Al3BP4 [P-43m] by r2SCAN+D4 → static dielectric constant 10